{"formula": "Sn2BiTaO6", "sg": "R-3", "xc": "vdW-DF-cx", "volume [Å³/atom]": 14.6}